Simulation summary

elementary step *SiBr2Cl → *SiBr2 + *Cl over Sc/Si-terminated ScSi(010) (lattice parameters ordered c < a < b) by harmonic transition-state theory on r2SCAN+rVV10//rev-vdW-DF2 (remark: the same calculation in rev-vdW-DF2 missed its lab check on barriers; the barrier may be too low, as DFT didn't follow the whole path) → log10 of the forward rate constant in s⁻¹ (200 °C) 11.1, log10 of the forward rate constant in s⁻¹ (300 °C) 11.3, log10 of the forward rate constant in s⁻¹ (400 °C) 11.5, log10 of the backward rate constant in s⁻¹ (300 °C, per site at unit coverages) -0.3
elementary step CH3C(CH)(CH2)NH2* + * → CH3C(C)(CH2)NH2* + H* on Pt(111) by harmonic transition-state theory on RPBE//rev-vdW-DF2 → log10 of the forward rate constant in s⁻¹ (200 °C) 6.0, log10 of the forward rate constant in s⁻¹ (300 °C) 7.3, log10 of the forward rate constant in s⁻¹ (400 °C) 8.3, log10 of the backward rate constant in s⁻¹ (300 °C, per site at unit coverages) 6.5
the reaction Si2H6* → SiH3SiH2* + H* on Si-terminated C54-TiSi2(111) precovered with 10.3 CH3 per nm², 1.36 nm² cell by harmonic transition-state theory on optB88-vdW//rev-vdW-DF2 (remark: the same calculation in rev-vdW-DF2 missed its lab check on clean surfaces' barriers; the surface itself rearranges; the layer rearranges into a lower form than its reference; an adsorbed state may be short-lived; the layer has a lower arrangement that the search missed; counts from the reactant's rearranged layer; may include a further rebuilding of the surface; the barrier may be too low, as DFT didn't follow the whole path) → log10 of the forward rate constant in s⁻¹ (200 °C) -11.7, log10 of the forward rate constant in s⁻¹ (300 °C) -7.6, log10 of the forward rate constant in s⁻¹ (400 °C) -4.7
AlHF* → AlH* + F* on the Al-terminated D0₂₃ ZrAl3(110) surface by harmonic transition-state theory on rev-vdW-DF2 (remark: this method missed its lab check on barriers) → log10 of the forward rate constant in s⁻¹ (200 °C) 8.6, log10 of the forward rate constant in s⁻¹ (300 °C) 9.4, log10 of the forward rate constant in s⁻¹ (400 °C) 10.0, log10 of the backward rate constant in s⁻¹ (300 °C, per site at unit coverages) 10.4
HCHO* → HCO* + H* on Mo(110) precovered with 10.7 O/nm², slab area 1.12 × 10⁻¹⁴ cm² per cell by harmonic transition-state theory on optB88-vdW//rev-vdW-DF2 (remark: the same calculation in rev-vdW-DF2 missed its lab check on clean surfaces' barriers; the layer has a lower arrangement that the search missed) → log10 of the forward rate constant in s⁻¹ (200 °C) 5.0, log10 of the forward rate constant in s⁻¹ (300 °C) 6.4, log10 of the forward rate constant in s⁻¹ (400 °C) 7.5
dmap (1-dimethylamino-2-propoxide) elimination step Al(dmap)(CH3)2* → Al(CH3)2* + dmap* on Al-terminated NiAl(100), dmap: 1-dimethylamino-2-propoxide by harmonic transition-state theory on r2SCAN+rVV10//rev-vdW-DF2 (remark: the same calculation in rev-vdW-DF2 missed its lab check on barriers) → log10 of the forward rate constant in s⁻¹ (200 °C) 8.3, log10 of the forward rate constant in s⁻¹ (300 °C) 9.2, log10 of the forward rate constant in s⁻¹ (400 °C) 9.8, log10 of the backward rate constant in s⁻¹ (300 °C, per site at unit coverages) 6.9, log10 of the reaction probability per collision from the gas (300 °C) 0.0
elementary step NHNH* + * → NHN* + H* on Rh(100) by harmonic transition-state theory on optB88-vdW//rev-vdW-DF2 (remark: the same calculation in rev-vdW-DF2 missed its lab check on barriers) → log10 of the forward rate constant in s⁻¹ (200 °C) 2.6, log10 of the forward rate constant in s⁻¹ (300 °C) 4.5, log10 of the forward rate constant in s⁻¹ (400 °C) 5.9, log10 of the backward rate constant in s⁻¹ (300 °C, per site at unit coverages) 3.8, log10 of the reaction probability per collision from the gas (300 °C) 0.0
reaction HfH(cyclo[CCHCHCHCH])CpCl* → HfHCpCl* + cyclo[CCHCHCHCH]* on Hf/N-terminated HfN(100) by harmonic transition-state theory on RPBE//rev-vdW-DF2 → log10 of the forward rate constant in s⁻¹ (200 °C) -3.1, log10 of the forward rate constant in s⁻¹ (300 °C) -0.3, log10 of the forward rate constant in s⁻¹ (400 °C) 1.6, log10 of the backward rate constant in s⁻¹ (300 °C, per site at unit coverages) 3.9
reaction Mo(PF3)6* → Mo(PF3)5* + PF3* on Si-terminated tetragonal MoSi2(112) precovered with 1.8 PF3 per nm², slab area 1.65 × 10⁻¹⁴ cm² per cell by harmonic transition-state theory on rev-vdW-DF2 (remark: this method missed its lab check on clean surfaces' barriers; the layer rearranges into a lower form than its reference; counts from the reactant's rearranged layer; may be too fast, as any rise to the separated fragments isn't counted) → log10 of the forward rate constant in s⁻¹ (200 °C) 0.2, log10 of the forward rate constant in s⁻¹ (300 °C) 2.4, log10 of the forward rate constant in s⁻¹ (400 °C) 4.0
reaction TiCl4* → TiCl3* + Cl* on Al-terminated γ-TiAl(110) precovered with 17.5 Al per nm², slab area 1.37 × 10⁻¹⁴ cm² per cell by harmonic transition-state theory on rev-vdW-DF2 (remark: this method missed its lab check on clean surfaces' barriers; DFT didn't follow the whole path; may be too fast, as any rise to the separated fragments isn't counted) → log10 of the forward rate constant in s⁻¹ (200 °C) 10.4, log10 of the forward rate constant in s⁻¹ (300 °C) 10.8, log10 of the forward rate constant in s⁻¹ (400 °C) 11.1, log10 of the reaction probability per collision from the gas (300 °C) 0.0
H loss from cyclic C(CH2CH3)CH2CH2CH2CH2* to cyclic C(CH2CH3)CH2CH2CH2CH* and adsorbed H on Al-terminated Ni2Al3(10-11) by harmonic transition-state theory on RPBE//rev-vdW-DF2 → log10 of the forward rate constant in s⁻¹ (200 °C) 3.5, log10 of the forward rate constant in s⁻¹ (300 °C) 5.2, log10 of the forward rate constant in s⁻¹ (400 °C) 6.5, log10 of the backward rate constant in s⁻¹ (300 °C, per site at unit coverages) 2.0
reaction TiCpCl3* + H* → TiCpCl2* + HCl* on Al-terminated Al3Ti(110) precovered with 17.1 H per nm², slab area 1.4 × 10⁻¹⁴ cm² per cell by harmonic transition-state theory on RPBE//rev-vdW-DF2 (remark: the layer rearranges into a higher form than its reference, and a lower one may exist; the search may have missed a lower arrangement of the layer; may be too fast, as any rise to the separated fragments isn't counted) → log10 of the forward rate constant in s⁻¹ (200 °C, per site at unit coverages) -9.9, log10 of the forward rate constant in s⁻¹ (300 °C, per site at unit coverages) -5.8, log10 of the forward rate constant in s⁻¹ (400 °C, per site at unit coverages) -2.9
Ru(cyclo[CCHCHCHCHCH])(chd)* dissociation on Ru(10-15) (forming Ru(chd)* + cyclo[CCHCHCHCHCH]*), chd: 1,3-cyclohexadiene by harmonic transition-state theory on RPBE//rev-vdW-DF2 (remark: an adsorbate's ring lies on the surface, and has nearly left its metal) → log10 of the forward rate constant in s⁻¹ (200 °C) 1.2, log10 of the forward rate constant in s⁻¹ (300 °C) 3.3, log10 of the forward rate constant in s⁻¹ (400 °C) 4.7
cyclo[C(O)CCCHCHCH]* → CCCHCHCHCO* on Ir(100) by harmonic transition-state theory on optB88-vdW//rev-vdW-DF2 (remark: the same calculation in rev-vdW-DF2 missed its lab check on barriers) → log10 of the forward rate constant in s⁻¹ (200 °C) 5.6, log10 of the forward rate constant in s⁻¹ (300 °C) 6.9, log10 of the forward rate constant in s⁻¹ (400 °C) 7.9, log10 of the backward rate constant in s⁻¹ (300 °C) 2.0
reaction SiF2* → SiF* + F* on Si-terminated ZrSi2(021) (axes c < a < b) by harmonic transition-state theory on rev-vdW-DF2 (remark: this method missed its lab check on barriers; the barrier may be too low, as DFT didn't follow the whole path) → log10 of the forward rate constant in s⁻¹ (200 °C) 6.3, log10 of the forward rate constant in s⁻¹ (300 °C) 7.4, log10 of the forward rate constant in s⁻¹ (400 °C) 8.2, log10 of the backward rate constant in s⁻¹ (300 °C, per site at unit coverages) 5.2, log10 of the reaction probability per collision from the gas (300 °C) 0.0
the reaction CH2C(CH2)NH2* → CH2C(CH2)NH* + H* on Al/Cu-terminated η2-CuAl(001) (axes b < c < a) by harmonic transition-state theory on r2SCAN+rVV10//rev-vdW-DF2 (remark: the same calculation in rev-vdW-DF2 missed its lab check on barriers) → log10 of the forward rate constant in s⁻¹ (200 °C) 2.3, log10 of the forward rate constant in s⁻¹ (300 °C) 4.1, log10 of the forward rate constant in s⁻¹ (400 °C) 5.3, log10 of the backward rate constant in s⁻¹ (300 °C, per site at unit coverages) 0.6
the reaction SiH3N(CH3)2* → N(CH3)2* + SiH3* on Ru/Si-terminated CsCl-type RuSi(110) precovered with 4.1 N(CH3)2 per nm², 0.97 nm² cell by harmonic transition-state theory on rev-vdW-DF2 (remark: this method missed its lab check on clean surfaces' barriers; the surface itself rearranges; the layer rearranges into a higher form than its reference, and a lower one may exist; a pose with a barely broken bond is lower; an adsorbed state may be short-lived; the saddle has no imaginary mode on a rigid slab; may be too fast, as any rise to the separated fragments isn't counted; further bonds break past the saddle) → log10 of the forward rate constant in s⁻¹ (200 °C) -6.9, log10 of the forward rate constant in s⁻¹ (300 °C) -3.7, log10 of the forward rate constant in s⁻¹ (400 °C) -1.4
SiH3CH3* → SiH2CH3* + H* on the Si-terminated NbSi2(10-12) surface with 7.8 CH3/nm² preadsorbed, slab area 1.53 × 10⁻¹⁴ cm² per cell by harmonic transition-state theory on r2SCAN+rVV10//rev-vdW-DF2 (remark: the same calculation in rev-vdW-DF2 missed its lab check on clean surfaces' barriers; the surface itself rearranges; the barrier may be far too high, as the path may not begin at the reactant's lowest pose; the layer rearranges into a higher form than its reference, and a lower one may exist; may include a further rebuilding of the surface) → log10 of the forward rate constant in s⁻¹ (200 °C) 8.2, log10 of the forward rate constant in s⁻¹ (300 °C) 8.5, log10 of the forward rate constant in s⁻¹ (400 °C) 8.8
ScI3* dissociation to ScI2* and I* on the Al/Sc-terminated Al3Sc(111) surface with 10.3 preadsorbed Sc atoms per nm², slab area 1.16 × 10⁻¹⁴ cm² per cell by harmonic transition-state theory on optB88-vdW//rev-vdW-DF2 (remark: the same calculation in rev-vdW-DF2 missed its lab check on clean surfaces' barriers; an adsorbed state may be short-lived; it may split as it lands; the saddle has no imaginary mode on a rigid slab; may be too fast, as any rise to the separated fragments isn't counted) → log10 of the forward rate constant in s⁻¹ (200 °C) 11.2, log10 of the forward rate constant in s⁻¹ (300 °C) 11.5, log10 of the forward rate constant in s⁻¹ (400 °C) 11.7
elementary reaction TiBr4(ads) + SiCl3(ads) → TiBr3(ads) + SiBrCl3(ads) on the Si-terminated (210) surface of TiSi in the b < c < a setting by harmonic transition-state theory on rev-vdW-DF2 (remark: this method missed its lab check on barriers; only an estimate, as no saddle converged) → log10 of the forward rate constant in s⁻¹ (200 °C, per site at unit coverages) -3.0, log10 of the forward rate constant in s⁻¹ (300 °C, per site at unit coverages) 0.0, log10 of the forward rate constant in s⁻¹ (400 °C, per site at unit coverages) 2.1, log10 of the backward rate constant in s⁻¹ (300 °C, per site at unit coverages) 13.1
AlH(CH3)2Cl* + RuCl3* → Ru(CH3)Cl3* + AlH(CH3)Cl* on RuAl(110) (Al/Ru termination) by harmonic transition-state theory on rev-vdW-DF2 (remark: this method missed its lab check on barriers; only an estimate, as no saddle converged) → log10 of the forward rate constant in s⁻¹ (200 °C, per site at unit coverages) 9.9, log10 of the forward rate constant in s⁻¹ (300 °C, per site at unit coverages) 10.4, log10 of the forward rate constant in s⁻¹ (400 °C, per site at unit coverages) 10.8, log10 of the backward rate constant in s⁻¹ (300 °C, per site at unit coverages) 0.4
reaction NiCp(NO)* → Ni(NO)* + (Cp)* on Si-terminated NiSi2(111) precovered with 2.6 N(CH3)2 per nm², slab area 1.15 × 10⁻¹⁴ cm² per cell by harmonic transition-state theory on r2SCAN+rVV10//rev-vdW-DF2 (remark: the same calculation in rev-vdW-DF2 missed its lab check on clean surfaces' barriers; may be too fast, as any rise to the separated fragments isn't counted) → log10 of the forward rate constant in s⁻¹ (200 °C) 8.0, log10 of the forward rate constant in s⁻¹ (300 °C) 8.8, log10 of the forward rate constant in s⁻¹ (400 °C) 9.4, log10 of the reaction probability per collision from the gas (300 °C, if the layer doesn't block it) 0.0
the reaction acac* → CH3C(O)CC(CH3)O* + H* on Co/Si-terminated CoSi2(110), acac: acetylacetonate by harmonic transition-state theory on r2SCAN+rVV10//rev-vdW-DF2 (remark: the same calculation in rev-vdW-DF2 missed its lab check on barriers) → log10 of the forward rate constant in s⁻¹ (200 °C) 7.5, log10 of the forward rate constant in s⁻¹ (300 °C) 8.6, log10 of the forward rate constant in s⁻¹ (400 °C) 9.4
reaction Ta(N(CH3)2)4(NH3)* → Ta(HN(CH3)2)(N(CH3)2)3(NH2)* on N-terminated ε-TaN(10-11) by harmonic transition-state theory on rev-vdW-DF2 (remark: this method missed its lab check on barriers; a reactant or product has no intact minimum; further bonds break past the saddle) → log10 of the forward rate constant in s⁻¹ (200 °C) 5.1, log10 of the forward rate constant in s⁻¹ (300 °C) 6.3, log10 of the forward rate constant in s⁻¹ (400 °C) 7.1